Simulation summary

Li3BiI6 in C2; HSE06; calculated minimum direct band gap 3.44 eV; calculated band gap with SOC 2.35 eV; calculated direct band gap with SOC 2.46 eV
LiAgYCl5 in C2/c; HSE06; calculated minimum direct band gap 4.96 eV; calculated band gap with SOC 4.94 eV
dicalcium plumbide in Pnma; HSE06; calculated minimum direct band gap 0.36 eV; calculated band gap with SOC 0.21 eV; calculated direct band gap with SOC 0.21 eV [observed: band gap 0.46 eV (PbCl2 type)]
Na8CmO6 in P-1; HSE06; calculated minimum direct band gap 1.60 eV; calculated band gap with SOC 1.43 eV